Calculated properties

rhombohedral AuZn2Ga (No. 160) by PBEsol → volume 17.1 Å³/atom
rhombohedral zinc silicon diarsenide (No. 160), under biaxial strain of -1% in the (11-20) plane by PBEsol → density of states within about 0.2 eV of the Fermi level 0.143 states/eV per atom, energy relative to the unstrained cell 1.581 meV/atom, mean in-plane stress, positive in tension -1.148 GPa
tetragonal TiAg (No. 123) by PBEsol → density of states within about 0.2 eV of the Fermi level 1.238 states/eV per atom, mean Fermi velocity 3.725 10⁵ m/s
In2Ga2AsP3 (P3m1), on the lattice of In2Al2AsP3 by PBEsol → lowest optical phonon at the zone centre (negative if imaginary) 41.13 cm⁻¹
triclinic W2SSe3 (No. 2) by rVV10 → volume 21.7 Å³/atom
tetragonal InAl4Sb5 (No. 82) by PBEsol → volume 30.1 Å³/atom
tetragonal LaAuO (No. 129) by HSE06 → theoretical band gap 0.39 eV
tetragonal CaPtAsN (No. 129) by PBEsol → volume 16.7 Å³/atom